clean monoclinic HfO2(-111), reaction AlCl3 → AlCl2* + Cl* (dissociative adsorption), 1.31 nm² cell by r2SCAN+rVV10 (remark: the saddle covers only a later part of the step) -> change in the supercell dipole moment along the outward surface normal from the pre-reaction surface to the TS -0.70 e Å
Ge(111) surface with each topmost Ge atom bonded to one H atom, etch step (*Ge)SiHF2 + HF(g) + H2O(g) → *GeH + H2O(g) + SiHF3(g) (HF breaking the last Si-Ge back bond, with H2O as the proton's relay), 1.25 nm² cell by r2SCAN+rVV10 (remark: other bonds change too) -> outward dipole difference per cell, μ_final − μ_initial, between the surfaces after and before the step, with any gaseous product desorbed 0.14 e Å
Si(100)-(2×1), with one H on each dimer atom, etch step (*Si)2(*SiH)SiH + H2O2(g) → (*Si)2SiH(OH) + *SiH(OH) (H2O2 breaking the Si-Si dimer bond; biaxially strained by -2%), 1.14 nm² cell by r2SCAN+rVV10 -> outward dipole difference per cell, μ_final − μ_initial, between the surfaces after and before the step, with any gaseous product desorbed 0.05 e Å
α-quartz SiO2(0001) with 9.7 F per nm², etch step (*O)SiF3 + CH3F(g) → *OCH3 + SiF4(g) (CH3F breaking the last Si-O back bond; once the site has reacted with 1 HF), 1.44 nm² cell by r2SCAN+rVV10 (remark: other bonds change too) -> outward dipole difference per cell, μ_final − μ_initial, between the surfaces after and before the step, with any gaseous product desorbed 0.21 e Å
Si0.5Ge0.5(100)-(2×1):F (one F per dimer atom), etch step (*Si)GeF3 + HF(g) → *SiH + GeF4(g) (HF breaking the last Ge-Si back bond; once the site has reacted with 2 F2), at the Ge that starts bonded to F at 1.70, F at 1.76, F at 1.76, F at 2.27 and Si at 2.37 Å, whose 2.37 Å bond breaks, 1.22 nm² cell by r2SCAN+rVV10 (remark: one random arrangement of the alloy) -> Δμz per cell (TS − initial surface, z pointing out of the surface) 0.01 e Å, Hirshfeld charge on the reacting Si atom at the transition state -0.02 e, Hirshfeld charge on the reacting Ge atom at the transition state 0.58 e, Hirshfeld charge on the reacting F atom at the transition state -0.11 e, Hirshfeld charge on the reacting H atom at the transition state 0.04 e
β-phase Si3N4(0001) at coverages of 6.0 NH2 nm⁻² and 6.0 NH nm⁻², reaction N-H* + Ta(NtBu)(NEt2)3 → N-Ta(NHtBu)(NEt2)3* (addition across a double bond), 1.50 nm² cell by r2SCAN+rVV10 -> outward dipole moment change of the cell, from the pre-step surface to the adsorbed products 0.02 e Å